{"formula": "amorphous In-Ga-Zn oxide (In:Ga:Zn = 2:1:3)", "case": "O atom (bonded to 2 In and 2 Zn; 2.80 Å from the defect) at an O vacancy (charge 0; the missing O was bonded to 2 In, 1 Ga and 1 Zn; nearest metals In at 2.3 Å, In at 2.4 Å, Zn at 2.5 Å, Ga at 3.0 Å and Zn at 3.2 Å)", "xc": "HSE06 on r2SCAN geometries", "remark": "such values missed their lab check; a learned potential made the glass", "¹⁷O quadrupolar coupling constant C_Q [MHz]": 2.92}
{"formula": "TiB2 (titanium diboride)", "sg": "P6/mmm", "case": "hafnium substitutional on titanium", "xc": "optB86b-vdW on r2SCAN geometries", "remark": "not checked against measurements; may not be converged with the cell's size", "Hf impurity formation energy, referenced to bulk Hf and bulk Ti [eV]": 0.51}
{"formula": "a free-standing (101) film of 6 cation layers cut from tetragonal (P42/nmc) Hf0.5Zr0.5O2", "case": "indexed on a 3.6 × 3.6 × 5.2 Å cell, Hf and Zr in alternate planes, with 2 H2O taken up on each face, doped with 1 Ti for Hf per 45 Å² cell, dopants in the outermost cation layer at the face with the higher vacuum level before doping", "xc": "PBEsol on r2SCAN+rVV10 geometries", "remark": "not checked against measurements; sensitive to the arrangement of H", "doping-induced change in the work function difference between faces (initially higher vacuum-level face minus initially lower) [eV]": -0.09}
{"formula": "one Nb atom on free-standing monolayer 1T-SnS2 with one S vacancy in the upper face", "case": "where it lands from below", "xc": "r2SCAN+rVV10", "QTAIM charge of Nb [e]": 1.50, "Hirshfeld moment on Nb [μB]": 0.64, "N↑ − N↓ [μB]": 1, "minimum Nb–S distance [angstrom]": 2.29, "minimum Nb–Sn distance [angstrom]": 2.75}
{"formula": "cubic Y2O3", "sg": "Ia-3", "case": "F on O's site next to Hf on Y's site, charge -1, spin 1/2, on the Y site with 6 O at a mean 2.28 Å, about C1 symmetry, nucleus: O with 4 Y at 2.22 to 2.30 Å, 4.07 Å from the atom with the most spin", "xc": "DD-PBE0 on HSE06 geometries", "¹⁷O A_iso [MHz]": -17.8, "¹⁷O anisotropic hfi parameter (A∥ − a)/2 [MHz]": -3.88, "e²qQ/h for ¹⁷O [MHz]": 0.94, "N↑ − N↓ in the atom's Voronoi cell [electrons]": 0.071}
{"formula": "the aqueous oxidation of the Si-Si bond of Si(OH)3-Si(SiH3)(GeH3)2 (a cluster model of SiGe) by HO2⁻", "case": "3 further explicit waters, etchant at 1 mol/L, multistep oxidation", "xc": "r2SCAN-D4/SMD//B3LYP-D4", "remark": "this method missed its lab check; the change with temperature is unreliable", "log10 k (Eyring, per bond, k in s⁻¹, 80 °C, 1 M etchant)": 6.4}
{"formula": "β-Si3N4(0001) with 6.0 OH and 6.0 NH per nm²", "case": "band of the umbrella of CH3 bonded to N (mixed with the antisymmetric deformation of CH3 bonded to N; 6 modes per cell) at the reacting site after the step O-H* + Hf(NMe2)4 → O-Hf(NMe2)3* + HNMe2, 1.5 nm² cell", "xc": "r2SCAN+rVV10", "remark": "such values missed their lab check in r2SCAN+rVV10; the product may have lower forms", "harmonic vibrational frequency (intensity-weighted average) [cm-1]": 1451, "harmonic wavenumber after deuteration (H → D) [cm-1]": 1106}
{"formula": "4H-silicon carbide", "case": "arsenic substitutional on silicon neighboring a vanadium substitutional on silicon, on a hexagonal Si lattice site and a quasi-cubic Si lattice site, respectively, total spin moment 1 μB in the +1 charge state and 2 μB in the 0 charge state", "xc": "DD-r2SCAN", "ΔQ (+1/0) [amu^½ Å]": 0.65, "ΔR_max between charge states +1 and 0 [angstrom]": 0.07}
{"formula": "ordered Mg0.75Cd0.25Te", "sg": "P-43m", "case": "tantalum substitutional on cadmium, ordered phase of the alloy", "xc": "HSE06 hybrid DFT", "emission linewidth at room temperature for hole capture by the 0 charge state [eV]": 0.27}
{"formula": "HfO2", "sg": "Pca21", "case": "Y on Hf's site next to interstitial H, charge -1, spin 1/2, about C1 symmetry, nucleus: O with 1 H at 1.53 Å, 2 Hf at 2.07 to 2.14 Å and 1 Y at 2.19 Å, 1.53 Å from the atom with the most spin", "xc": "HSE06 hybrid DFT", "remark": "this charge is never the stable one; the electron may be partly the host's own", "¹⁷O A_iso [MHz]": -128, "¹⁷O anisotropic hfi parameter (A∥ − a)/2 [MHz]": -44.2, "e²qQ/h for ¹⁷O [MHz]": -3.95, "nuclear quadrupole coupling asymmetry η": 0.39, "N↑ − N↓ in the atom's Voronoi cell [electrons]": 0.269, "atomic s spin population ρs (PAW sphere) [electrons]": 0.016}
{"formula": "bare Al(111)", "case": "C atom (bonded to H and 2 C) of intact adsorbed hexafluoroacetylacetone (enol), coverage 0.91 per nm²", "xc": "r2SCAN on r2SCAN+rVV10 geometries", "Q_Bader of C (ground state) [e]": -0.02, "QTAIM charge of C in the presence of the core hole, including the hole's charge [e]": -1.25, "ΔN_Bader of the adsorbate (core-hole state minus ground state, overestimates charge transfer)": 0.59}
{"formula": "surface-hydroxylated bixbyite-structured In2O3(111) bearing 3.4 bridge-bonded OH per nm²", "case": "C atom (in C12H33HfN4; bonded to 3 H and C; one of 4 alike) of reacted Hf(NEtMe)4 (turned into C12H33HfN4 (with H from the slab, on O)), θ = 0.56 nm⁻²", "xc": "r2SCAN on r2SCAN+rVV10 geometries", "remark": "other products may be lower", "Q_Bader of C (ground state) [e]": -0.05, "QTAIM charge of C in the presence of the core hole, including the hole's charge [e]": -1.12, "ΔN_Bader of the adsorbate (core-hole state minus ground state, overestimates charge transfer)": 0.09, "CLS_max − CLS_min for C 1s over like atoms (initial state) [eV]": 0.09}
{"formula": "zinc-blende indium phosphide", "sg": "F-43m", "case": "nitrogen–vacancy complex (N_P–V_P), charge 0, spin 1/2, about C1 symmetry, nucleus: In with 4 P at 2.56 to 2.57 Å, 4.27 Å from the atom with the most spin", "xc": "HSE06 hybrid DFT", "remark": "this charge is never the stable one", "N↑ − N↓ in the atom's Voronoi cell [electrons]": 0.014, "atomic s spin population ρs (PAW sphere) [electrons]": 0.004, "site-projected net spin of p character (PAW sphere) [electrons]": 0.007, "atomic d spin population ρd (PAW sphere) [electrons]": 0.002}
{"formula": "amorphous mixed oxide of indium, gallium and zinc in the atomic proportions 2:3:1", "case": "O atom (neighbours Ga at 1.83 Å (which has 3 O), Ga at 1.85 Å (4 O), Ga at 1.87 Å (5 O); 2.45 Å from the defect) at interstitial H (charge -1; as H on metal; nearest metals Ga at 1.6 Å, Ga at 2.3 Å, Ga at 2.5 Å, Ga at 2.7 Å and Ga at 3.0 Å)", "xc": "HSE06 on r2SCAN geometries", "remark": "such values missed their lab check; a learned potential made the glass; usually not the lowest form at this charge", "¹⁷O quadrupolar coupling constant C_Q [MHz]": 4.81, "asymmetry parameter of the nuclear quadrupole interaction": 0.51}
{"formula": "m-Hf0.5Zr0.5O2 (-111) slab in vacuum (P21/c, 6 cation layers)", "case": "Hf and Zr in alternate planes, bare, doped with 1 Y for Hf and 1 interstitial H per 44 Å² cell, dopants in the second cation layer", "xc": "PBEsol on r2SCAN+rVV10 geometries", "remark": "not checked against measurements", "ΔE_sol for host + bixbyite Y2O3 + H2O → doped host + monoclinic HfO2 [eV per Y]": 0.055, "doping-induced shift of the dopant-side vacuum level relative to the far-side vacuum level [eV]": 0.08}
{"formula": "hydroxylated monoclinic ZrO2(-111), with 4.5 bridging OH per nm²", "case": "C atom (bonded to H and 2 C; one of 5 alike) of intact adsorbed PhSH, coverage 0.75 per nm²", "xc": "r2SCAN ΔSCF on r2SCAN+rVV10 geometries", "remark": "its lab check passed, but had no case like this; at best metastable, as a reacted form is lower", "binding energy Eb of the carbon 1s level with respect to the vacuum level of the surface without adsorbates (calibrated to one measured line) [eV]": 289.67}
{"formula": "clean (010)-oriented NiSi surface (Pnma convention, b shorter than a and c)", "case": "I atom (bonded to Hf, and to Ni and Si of the surface) of intact adsorbed HfI4, θ = 0.89 nm⁻²", "xc": "RPBE ΔSCF on r2SCAN+rVV10 geometries", "remark": "not checked against measurements; the thin slab distorts; the surface is metastable, as it has a lower form; partly dissociated, with a bond stretched by over 18%; at best metastable, as a reacted form is lower", "I 3d5/2 binding energy shift relative to I bonded to Hf in gas-phase HfI4 (work function of the adsorbate-free surface added) [eV]": -2.35}
{"formula": "alpha-alumina", "case": "phosphorus substitutional on oxygen, charge +1, C1 symmetry, atom: the defect's P, with 1 O and 3 Al as neighbours", "xc": "HSE06 at r2SCAN's lattice", "Einstein frequency along the stiffest axis (all other atoms fixed) [cm-1]": 596}
{"formula": "SiO2 on Si0.75Ge0.25(001) strained to Si", "case": "Si dangling bond (backed by two Si and one Ge, a model of the Pb1 centre) with added Cl near the interface, 1.0 Å into the Si0.75Ge0.25 from interface 1", "xc": "HISS", "remark": "one site in one model; shallow levels aren't counted; a lower structure may be missing; its depth differs with its charge", "charge state stable throughout the band gap of Si0.75Ge0.25 [e]": 0.00}
{"formula": "reaction Al(CH3)2Cl* → Al(CH3)Cl* + CH3* on Al-terminated γ-TiAl(110) precovered with 8.8 CH3 per nm²", "case": "in-plane cell area 1.37 nm²", "xc": "harmonic transition-state theory on RPBE//rev-vdW-DF2", "remark": "the surface itself rearranges; the layer rearranges into a lower form than its reference; an adsorbed state may be short-lived; the layer has a lower arrangement that the search missed; the barrier may be too high, as the path starts above the reactants' lowest state; the saddle has no imaginary mode on a rigid slab; counts from the reactant's rearranged layer; the top may be too high, as its layer is in a higher form than the reactant's; the search may have missed a lower arrangement of the layer; may include a further rebuilding of the surface; the layer is metastable; DFT didn't follow the whole path; may be too fast, as any rise to the separated fragments isn't counted; the reactant is unbound in this method, so this means little", "log10 k_fwd (s⁻¹) at 200 °C": 6.6, "log10 k_fwd (s⁻¹) at 300 °C": 7.6, "log10 k_fwd (s⁻¹) at 400 °C": 8.3}
{"formula": "antiferrodistortive strontium titanate", "case": "gold substitutional on titanium, charge 0, spin 1/2, about C1 symmetry, nucleus: O with 1 Ti at 1.87 Å, 1 Au at 2.14 Å and 3 Sr at 2.54 to 2.89 Å, 2.14 Å from the atom with the most spin", "xc": "HSE06 hybrid DFT", "remark": "this charge is never the stable one; some of the distortion may be the host's own", "site-projected net spin of p character (PAW sphere) [electrons]": 0.177}
{"formula": "vacuum-separated Hf0.5Zr0.5O2 (100) slab containing 4 cation planes and constructed from the antipolar orthorhombic structure (space group Pbca)", "case": "10.0 x 5.2 x 5.1 Å reference cell for hkl, interleaved Hf and Zr planes, uncovered surfaces", "xc": "one-shot HSE06 on r2SCAN+rVV10 orbitals and geometries", "remark": "not checked against measurements; it may have no barrier to the lower form; only metastable", "surface energy per unit area (mean of both faces) [J m⁻²]": 1.8, "ΔE_tot w.r.t. the bulk P21/c phase [meV per cation]": 817.0}
{"formula": "wurtzite AlN with Li on 2.08% of the cation sites and Ti on 4.17% of the cation sites", "case": "stress-free, one quasi-random Al45Ti2LiN48 cell, uniform polarization reversal through the layered hexagonal structure", "xc": "r2SCAN meta-GGA", "remark": "not checked against measurements", "activation barrier for ferroelectric switching [meV per formula unit]": 185.8, "relative energy of the reversed state (initial state = 0, dopants not redistributed) [meV per formula unit]": -1.1, "Ps along c (ΔP/2) [μC/cm²]": 132.6}
{"formula": "anatase titanium dioxide", "sg": "I41/amd", "case": "yttrium–hydrogen complex (Y_Ti–H_i), charge +1, spin 1/2, about Cs symmetry, nucleus: O with 3 Ti at 1.92 to 1.99 Å, 2.69 Å from the atom with the most spin, mean of 2 alike", "xc": "HSE06 hybrid DFT", "remark": "a lower, rearranged state exists", "oxygen-17 hyperfine interaction tensor eigenvalue closest to zero [MHz]": -3.13, "¹⁷O HFC principal value Aii (second largest in magnitude) [MHz]": -3.24, "largest-magnitude principal value of the ¹⁷O hyperfine tensor [MHz]": -22.1, "A_iso^core(¹⁷O) [MHz]": 5.16}